Calculated properties

Within PET-OMat-S (machine-learned potential), Mg₃Hg₅S₇Se (P3m1) (remark: without LO-TO splitting) is found to have a maximum zone-center phonon frequency (no LO-TO splitting) of 359 cm-1.

Mn₂Fe₅Ni (Imm2) was studied in MACE-MPA-0 (machine-learned potential), where its cell volume per atom equals 10.9 A^3/atom.

Within r2SCAN, Ga5InP4Sb2 (Pmm2) is found to have a calculated bandgap energy of 0.66 eV.

Within HSE06, CuBSSe (Cc) (under biaxial strain of +1.6% in the (100) plane, other dimensions fixed) is found to have a calculated minimum vertical band gap of 2.450 eV, a median optical transition energy of 6.724 eV, an E_strained − E_unstrained of 6.172 meV/atom and an average in-plane stress (tensile positive) of 3.846 GPa.

Within GLLB-SC, InAl₅As₃P₃ (P3m1) (uniaxial strain ∥ [112̄0]: -2.25%) is found to have a calculated minimum vertical band gap of 1.880 eV.

C₁₆H₁₁BrO (P2₁/c) (at a pressure of 1.5 GPa) was studied in vdW-DF2, where its calculated minimum vertical band gap equals 1.893 eV.

vanadium digermanide (P6₂22) was studied in HSE06, where its density of states N(E) averaged over approximately E_F ± 0.2 eV equals 0.434 states/eV per atom, its G_VRH equals 123.3 GPa, its polycrystalline Young's modulus (Hill) equals 294.2 GPa, its C11 equals 303.6 GPa, its C12 equals 70.15 GPa and its C13 equals 75.26 GPa.

Nb₂VMo (P4/mmm) was studied in HSE06, where its E_form equals -0.03 eV/atom.

In₂Al₂AsSb₃ (Fmm2) was studied in PET-OMat-S (machine-learned potential), where its lowest q = 0 optical phonon frequency ν_opt (minus sign if imaginary) equals 52.67 cm-1.

Within PBEsol, antiperovskite Ba3SnO (Pm-3m) (+3% uniaxial strain along [001], other dimensions held) is found to have a lowest q = 0 optical phonon frequency ν_opt (minus sign if imaginary) of 39.65 cm-1.

MgHgPb2As4 (I-4) (+0.5% biaxial strain in the (001) plane) was studied in TM, where its E_strained − E_unstrained equals 0.210 meV/atom and its average in-plane stress (tensile positive) equals 0.231 GPa.

Hf4Zn2In5 (P2/m) was studied in r²SCAN+SOC, where its density of states N(E) averaged over approximately E_F ± 0.4 eV equals 0.354 states/eV per atom.

ordered Ge₁.₅Si₁.₅C (Pmm2) (uniaxial strain ∥ [001]: -2.4%) was studied in WC, where its density of states N(E) averaged over approximately E_F ± 0.2 eV equals 0.035 states/eV per atom.

BaSn (P4/mmm) was studied in r2SCAN, where its density ρ equals 5.823 g/cc, its mean nearest-neighbour distance equals 3.686 Å, its lattice parameter a equals 3.809 Å, its lattice constant c equals 5.033 Å and its minimum nearest-neighbour distance for Sn equals 3.686 Å.

W3Ag2Ni (P4/mmm) was studied in MS-B86bl, where its density of states N(E) averaged over approximately E_F ± 0.2 eV equals 0.788 states/eV per atom.

Ta₇Cu₆ (R3̄m) (+0.5% biaxial strain parallel to (0001)) was studied in PBEsol, where its density of states N(E) averaged over approximately E_F ± 0.4 eV equals 0.773 states/eV per atom, its E_strained − E_unstrained equals 0.718 meV/atom and its average in-plane stress (tensile positive) equals 1.818 GPa.

Ta7Mo (I4/mmm) (+1% biaxial strain in the (001) plane) was studied in TM, where its density of states N(E) averaged over approximately E_F ± 0.2 eV equals 1.185 states/eV per atom and its average in-plane stress (tensile positive) equals 2.352 GPa.

Within PBEsol, TiCoBi (F4̄3m) is found to have a bulk elastic modulus of 138 GPa.

Within r2SCAN, ordered InAs₀.₈₇₅Sb₀.₁₂₅ (P4̄m2) (+2.4% biaxial strain parallel to (001)) is found to have an out-of-plane strain ε_⊥ for the (001) orientation of -2.769 %.

Within r2SCAN, Cu₂ZnGeS₂Te₂ (C2) (under biaxial strain of +2.4% in the (001) plane, other dimensions fixed) is found to have a calculated bandgap energy of 0.20 eV.

Within r2SCAN, Rb₂CaMn₂Te₄ (C2/m) is found to have a cell volume per atom of 35.3 A^3/atom.

ZrPt₂S₄Se₂ (P3m1) was studied in LDA (VWN) (remark: doubtful: the gap is so narrow that the bands may be inverted), where its electron effective mass equals 0.48 m₀.

RbLiAg₂Se₂ (C2/m) was studied in HSE06, where its E_form equals -0.73 eV/atom.

LiHfRhGe (F4̄3m) was studied in WC, where its lowest q = 0 optical phonon frequency ν_opt (minus sign if imaginary) equals 169.1 cm-1.

Within non-SCC DFTB+LJ (tight binding), C8H10N2 (P21/c) (at 6 GPa) (remark: doubtful) is found to have an electron effective mass of 5.80 m₀.

AtBr₂Cl (Cmc2₁) was studied in r²SCAN+D3(BJ), where its E_form equals -0.49 eV/atom.

Within LDA, Be₂Zn₂STe₃ (R3m) (under +3.38% shear between [112̄0] and [0001]) is found to have an E_strained − E_unstrained of 2.424 meV/atom and a shear stress of 1.044 GPa.

Ti₄Mo₃ (C2/m) (under biaxial strain of +3% in the (100) plane, other dimensions fixed) was studied in r2SCAN, where its E_strained − E_unstrained equals 28.26 meV/atom and its average in-plane stress (tensile positive) equals 9.442 GPa.

Hf₃TiBi₂As₂ (P6̄m2) was studied in PET-MAD-S 1.6 (machine-learned potential), where its transverse elastic wave velocity in the polycrystal equals 2.285 km s⁻¹ and its Debye temperature from elastic constants equals 271.4 K.

Within r²SCAN+rVV10, ScPd₆Ge₂ (P6̄2m) is found to have a calculated bandgap energy of 0.00 eV.

Within SevenNet-l3i5 (machine-learned potential), Ca₂TiO₄ (P4₁22) is found to have a bulk elastic modulus of 110 GPa.

NbV2CrN4 (Cmmm) was studied in MS-B86bl (remark: doubtful: it includes the strain energy of another functional's geometry), where its E_form equals -0.74 eV/atom.